{"formula": "CoGaGe", "sg": "P4/nmm", "xc": "GGA-PBEsol", "density of states within about 0.2 eV of the Fermi energy [states/eV per atom]": 0.416, "spin polarisation near the Fermi level [%]": 21.92, "Hill shear modulus [GPa]": 75.58, "Hill-averaged Young's modulus [GPa]": 191.3, "C11 [GPa]": 216.4, "C12 [GPa]": 78.93}